First-principles data

r2SCAN gives Ruddlesden-Popper barium orthostannate (temperature: 300, carriers: electrons, doping: 19) a high-frequency dielectric constant used as input to AMSET of 4.0, an ε<sub>s</sub> (AMSET input) of 17.4, an effective polar optical phonon energy of 50 meV and a P-wave modulus (AMSET input) of 185 GPa.

perturbation theory (r2SCAN) predicts that MoSeS (molybdenum sulfide selenide) [P-3m1, trigonal] (temperature: 300, bands: hse06, carriers: holes, doping: 19) has a high-frequency dielectric constant used as input to AMSET of 12.4.

perturbation theory (r2SCAN) predicts that ZnBe4S5 [Imm2] (temperature: 900, bands: hse06, carriers: holes, doping: 19) has a high-frequency dielectric constant used as input to AMSET of 5.1.

perturbation theory (r2SCAN) predicts that defect chalcopyrite HgIn2Te4 [I-4] has a high-frequency dielectric constant used as input to AMSET of 9.7.